crystal	space group	case	theory	energy of a vacancy of Se with the RPA's correction [eV]
KInSe	Cmcm	neutral Se vacancy	r2SCAN+rVV10 with the RPA's correction	3.20